Calculated properties

When ScMoAl (No. 74) is calculated with DFT-r2SCAN, the single-crystal elastic constant C44 is 89.5 GPa, the single-crystal elastic constant C55 is 74.8 GPa and the single-crystal elastic constant C66 is 55.5 GPa.
We ran DFT-r2SCAN on AgBO2 (Cc) and found that its electron band mass is 0.85 m0.
We ran r2SCAN shifted to the HSE06 gap on SrNdH5 (No. 109) and found that its ordinary-ray index of refraction at a wavelength of 589 nm is 2.45 and its refractive index for 589 nm light polarised parallel to the c-axis is 2.42.
We ran DFT-r2SCAN on Co2CuAl3 (No. 123) and found that its formation energy is -0.44 eV atom⁻¹.